Computed values

Calculations on the (100) Sr₅Hg₂ surface (space group C2/c) with r²SCAN yield a γ_surf of 0.43 J/m2.
With r²SCAN, we obtain for GeO₂ (space group I4̄2d) a modulus of rigidity (G) of 19 GPa and an elastic modulus of 47 GPa. In experiments on GeO2 (amorphous), the shear modulus is 18 GPa and the Young's modulus is 43 GPa.